DFT (r2SCAN) run on tetragonal MnFeAs (space group P4/nmm) finished: rigidity modulus = 52 GPa, Young's modulus = 132 GPa
DFT (r2SCAN) run on BiCo2HfSnTa (space group P-4m2, tetragonal) finished: rigidity modulus = 84 GPa, Young's modulus = 213 GPa
DFT (r2SCAN) run on F6InTl (space group P1, triclinic) finished: rigidity modulus = 29 GPa, Young's modulus = 71 GPa
DFT (r2SCAN) run on Os3Ti4 (space group I4/mmm, tetragonal) finished: rigidity modulus = 125 GPa, Young's modulus = 317 GPa
r²SCAN+U run on GeMnO4 (space group Cmmm, orthorhombic) finished: rigidity modulus = 139 GPa, Young's modulus = 352 GPa
DFT (r2SCAN) run on B2C2Ti2W (space group R-3m, rhombohedral) finished: rigidity modulus = 233 GPa, Young's modulus = 550 GPa
DFT (r2SCAN) run on TiGe2O6 (space group P42/mnm) finished: rigidity modulus = 137 GPa, Young's modulus = 347 GPa
DFT (r2SCAN) run on Al6ClFK4O24Si6Tl4 (space group P23, cubic) finished: rigidity modulus = 31 GPa, Young's modulus = 82 GPa
r²SCAN+rVV10 run on In3As2Te (space group P-3m1) finished: rigidity modulus = 39 GPa, Young's modulus = 98 GPa
r²SCAN+U run on Cu2HfMgO4 (space group C2/m, monoclinic) finished: rigidity modulus = 46 GPa, Young's modulus = 124 GPa
DFT (r2SCAN) run on HfTaN (space group P4/nmm) finished: rigidity modulus = 124 GPa, Young's modulus = 317 GPa
DFT (r2SCAN) run on BaN8Si2Sr2Ta2 (space group Pca21, orthorhombic) finished: rigidity modulus = 49 GPa, Young's modulus = 125 GPa
DFT (r2SCAN) run on Al2O8Si2Sn (space group C2/c, monoclinic) finished: rigidity modulus = 29 GPa, Young's modulus = 78 GPa
r²SCAN+rVV10 run on S3Sn2Th3 (space group I4/mmm, tetragonal) finished: rigidity modulus = 53 GPa, Young's modulus = 135 GPa
r²SCAN+U run on Nb4O5V (space group P4mm, tetragonal) finished: rigidity modulus = 136 GPa, Young's modulus = 340 GPa
r²SCAN+rVV10 run on ordered Hg0.25Cd0.5Zn0.25Se (space group P-42m, tetragonal) finished: rigidity modulus = 17 GPa, Young's modulus = 45 GPa